DFT results

| Formula | Symmetry | Case | Method | Maximum distance from Cs to its first-shell neighbors [angstrom] | ⟨ε⊥⟩ [%] |
|---|---|---|---|---|---|
| monoclinic AlCsS₂ | C2/c | -2.25% [010] uniaxial strain | HSE06 hybrid DFT | 3.783 | 0.561 |